Compound, Symmetry, Theory, Formation energy from the elements [eV per atom]
LuCuSn, "F4̄3m, cubic", r2SCAN, -0.61
TaFeP, F-43m, r2SCAN, -0.56